MnBiSbS$_4$, two-dimensional crystal | GGA-PBEsol (remark: doubtful) | CBM depth below vacuum: 4.7 eV
GeBiSbS$_4$, two-dimensional crystal, both in-plane lattice constants changed by +1% | GGA-PBE (remark: doubtful) | CBM depth below vacuum: 5.1 eV
GeC (germanium carbide), two-dimensional crystal, -0.8% uniaxial strain along the shortest lattice vector | MS2 | CBM depth below vacuum: 2.6 eV
Sb$_2$Te$_2$Se, two-dimensional crystal, both in-plane lattice constants changed by +4% | HSE06@PBE | CBM depth below vacuum: 4.3 eV
HfTiS$_2$Se$_2$, two-dimensional crystal, both in-plane lattice constants changed by +2% | MS2 | CBM depth below vacuum: 5.5 eV
In$_2$SeS, two-dimensional crystal | GGA-PBE (remark: doubtful) | CBM depth below vacuum: 4.5 eV
HfSSe, sheet | vdW-DF-C09 (remark: doubtful) | CBM depth below vacuum: 5.0 eV
Cr$_2$F$_3$Cl$_3$, two-dimensional crystal, in-plane uniaxial ε = +2.4%, ⊥ shortest lattice translation | GGA-PBEsol (remark: doubtful) | CBM depth below vacuum: 4.8 eV